Calculated properties

## gaseous HfO2, name: hafnium dioxide
binary-encounter-Bethe (BEB) theory on Hartree-Fock orbitals with an ωB97M-V threshold results
remark: not checked against measurements; Hartree-Fock's electronic state may differ from DFT's
total electron-impact ionization cross section at 70 eV: 8.05 Å²
total electron-impact ionization cross section at 100 eV: 8.01 Å²
total electron-impact ionization cross section at 200 eV: 6.64 Å²
total electron-impact ionization cross section at 500 eV: 4.05 Å²
total electron-impact ionization cross section at 1000 eV: 2.50 Å²

## Cu(111) with 25% of its top-layer atoms replaced by Au
GGA-PBEsol results
remark: the added element's arrangement is assumed
E_vac − EF: 5.1 eV

## the gas-phase reaction WO2I2 + SiH4 → WO2HI + SiH3I
CCSD(T)//PBE0-D3(BJ) results
remark: not checked against measurements
ΔH^‡ at 298 K for one step, referenced to isolated reactants: 115.8 kJ mol⁻¹

## CH2C(O)CHC(CH2)O* dissociation to CH2C(O)CHC(CH)O* + H* at the (0001) surface of cobalt
rev-vdW-DF2 results
remark: this method missed its lab check
activation energy from the adsorbed reactant: 0.79 eV

## W2N (I41/amd), r2SCAN structure
HSE06 hybrid DFT results
remark: the lattice has imaginary phonons at 295 K in one or more functionals
average Fermi velocity: 6.44 ×10⁵ m/s

## H-covered Rh(111) at a coverage of 1.3 H atoms/nm², starting from the clean surface, 0.75 nm² supercell
r2SCAN+rVV10 results
remark: its electronic state is in doubt; r2SCAN+rVV10's magnetism here may be an artefact
mean Bader charge on adsorbed H coordinated to 3 Rh at the fcc site: -0.19 e
average d(H–Rh) (added H at fcc site, bound to 3 Rh): 1.846 Å

## the gas-phase reaction CH2CHI → CH2CH + I
r2SCAN+rVV10//PBE0-D3(BJ) results
ΔH_rxn at 298 K: 254.4 kJ mol⁻¹

## Pd8In2Se (P4/mmm), r2SCAN-relaxed structure
LAK results
average Fermi velocity: 5.22 ×10⁵ m/s